DFT results

h-boron nitride, H at an interstitial site complexed with a C dopant on a B site, at the measured lattice, charge +1, spin 1/2, about C3v symmetry, nucleus: N with 3 B at 1.47 Å, 1.79 Å from the atom with the most spin | r2SCAN on HSE06 geometries (remark: this charge is never the stable one) | quadrupolar coupling constant C_Q for nitrogen-14: 0.92 MHz | spin density integrated over the atom's Voronoi cell: 0.113 electrons
wurtzite AlN [P63mc], Hf on Al's site, charge -1, spin 1, about Cs symmetry, nucleus: N with 4 Al at 1.84 to 1.91 Å, 3.53 Å from the atom with the most spin | r2SCAN on HSE06 geometries (remark: the ground state is unsure) | quadrupolar coupling constant C_Q for nitrogen-14: -0.32 MHz | spin density integrated over the atom's Voronoi cell: 0.107 electrons
wurtzite gallium(III) nitride [P63mc], Cd dopant on a Ga site complexed with a Cd dopant on a Ga site, charge +1, spin 3/2, about C1 symmetry, nucleus: N with 2 Ga at 1.90 to 1.91 Å and 2 Cd at 2.14 to 2.17 Å, with the most spin | r2SCAN on HSE06 geometries | quadrupolar coupling constant C_Q for nitrogen-14: 1.97 MHz | spin density integrated over the atom's Voronoi cell: 0.518 electrons
β-trisilicon tetranitride [P63/m], Ti dopant on a Si site complexed with a C dopant on a Si site, charge +1, spin 1/2, about C1 symmetry, nucleus: N with 2 Si at 1.72 Å and 1 Ti at 1.88 Å, 2.77 Å from the atom with the most spin | r2SCAN on HSE06 geometries | quadrupolar coupling constant C_Q for nitrogen-14: 0.78 MHz | spin density integrated over the atom's Voronoi cell: 0.085 electrons
sinoite (disilicon dinitride oxide), Sc dopant on a Si site, charge +1, spin 1, about C1 symmetry, nucleus: N with 2 Si at 1.73 Å and 1 Sc at 2.08 Å, 3.0 Å from the atom with the most spin | r2SCAN on HSE06 geometries | quadrupolar coupling constant C_Q for nitrogen-14: 4.36 MHz | spin density integrated over the atom's Voronoi cell: 0.626 electrons
monoclinic HfO2 [P21/c], N on O's site next to Sc on Hf's site, charge +1, spin 1/2, on the O site with 3 Hf at a mean 2.08 Å, about C1 symmetry, nucleus: N with 1 O at 1.39 Å, 1 Sc at 2.13 Å and 1 Hf at 2.22 Å, part of the defect and with the most spin | r2SCAN on HSE06 geometries | quadrupolar coupling constant C_Q for nitrogen-14: -7.29 MHz | spin density integrated over the atom's Voronoi cell: 0.777 electrons
ordered Hf0.5Zr0.5O2 [Pc], N dopant on an O site complexed with a C dopant on an O site, polar orthorhombic phase, Hf and Zr in alternate (001) planes, charge 0, spin 1/2, on the O site with 2 Hf and 2 Zr at a mean 2.19 Å and the O site with 2 Hf and 2 Zr at a mean 2.19 Å, about C1 symmetry, nucleus: N with 1 C at 1.43 Å, 2 Zr at 2.15 to 2.17 Å and 2 Hf at 2.41 to 2.56 Å, part of the defect, 1.43 Å from the atom with the most spin | r2SCAN on HSE06 geometries (remark: the sign means little, as η is near 1) | quadrupolar coupling constant C_Q for nitrogen-14: -2.58 MHz